Simulation summary

| Formula | Symmetry | Functional | Result |
|---|---|---|---|
| BaKGeP2 | No. 69 | an independent-particle absorption spectrum (r2SCAN+rVV10, shifted to HSE06's gap) | theoretical maximum solar cell efficiency for a film 50 nm thick 18.5 %; 589 nm birefringence 0.562; refractive index at 589 nm 2.51; calculated absorption onset offset E_onset − Eg 0.15 eV |
| SnCuSbSe3 | No. 31 | r2SCAN with independent particles and HSE06's gap | theoretical maximum solar cell efficiency for a film 50 nm thick 8.6 % |
| Au2Cs2BrCl5 | No. 107 | an independent-particle absorption spectrum (r2SCAN+rVV10, shifted to HSE06's gap) | theoretical maximum solar cell efficiency for a film 50 nm thick 27.2 %; 589 nm birefringence 0.347; refractive index at 589 nm 1.58; calculated absorption onset offset E_onset − Eg 0.05 eV |
| NaAuH3 | C2/m | r2SCAN with independent particles and HSE06's gap | theoretical maximum solar cell efficiency for a film 50 nm thick 12.7 % |